{"formula": "HF-treated bixbyite In2O3(111) (bare before treatment, 1.7 HF/nm² adsorbed)", "case": "1.78 nm² cell", "xc": "r2SCAN+rVV10", "remark": "from a provisional projection", "mean ICOHP per F-In bond, added F with 2 In neighbors [eV]": -2.87, "mean ICOBI per F–In bond, added F with 2 In neighbours": 0.30}
{"formula": "surface of amorphous InGaZnO4, initially clean, with HF adsorbed at an areal density of 0.9 nm⁻²", "case": "1.16 nm² cell", "xc": "r2SCAN+rVV10", "remark": "from a provisional projection; one patch of a glass that a learned potential made", "mean F-In ICOHP (added F bonded to 1 In and 1 Zn, with at least one of those over 0.6 Å above it) [eV]": -3.33, "mean F-In bond order ICOBI (added F bonded to 1 In and 1 Zn, with at least one of those over 0.6 Å above it)": 0.31, "mean F-Zn ICOHP (added F bonded to 1 In and 1 Zn, with at least one of those over 0.6 Å above it) [eV]": -1.10, "mean F-Zn bond order ICOBI (added F bonded to 1 In and 1 Zn, with at least one of those over 0.6 Å above it)": 0.12}